Simulation summary

We ran DFT (r2SCAN) on an H atom (neighbours Zn at 1.82 Å (which has 4 O), In at 1.98 Å (5 O); nearest O at 2.27 and 2.45 Å; H at 1.260 Å) at two interstitial H from a split H2 (charge 0; as one H on metal and a hydroxyl; the metals nearest to either H are Zn at 1.8 Å, In at 2.0 Å, Zn at 2.5 Å, In at 2.6 Å and In at 2.6 Å) in a-In-Zn-O (cation ratio In:Zn = 2:1) (remark: such values missed their lab check, which had only other elements; a learned potential made the glass) and found that its nuclear quadrupole coupling constant C_Q of ²H is -0.031 MHz and its EFG asymmetry parameter η is 0.40.
When a free-standing 1.17 nm thick (110) film of Nb [#229] (5 atomic layers, with 6.4 F atoms/nm² adsorbed in an ordered layer on the top face) is calculated with PBEsol on rescaled r2SCAN geometries (remark: this method missed its lab check on elements' work functions), the electron work function W, mean of the top and bottom sides is 4.56 eV.
When the gas-phase dissociative ionization e⁻ + WF6(thf) → WF6⁺ + THF + 2 e⁻ (thf: tetrahydrofuran) is calculated with ωB97M-V//ωB97X-D3(BJ) (remark: not checked against measurements), the thermochemical onset at 0 K is 14.07 eV.
When platinum on the gallium site in ZB GaAs (in its lowest form at each charge) is calculated with DD-r2SCAN (remark: the spin is unsure), the (0/1-) acceptor level above the valence band is 0.74 eV, the pressure coefficient of the (0/-1) transition level relative to the valence band maximum is -2 meV/GPa and the pressure dependence of the (0/-1) level depth below E_C, d(E_C − E_T)/dP is 115 meV/GPa.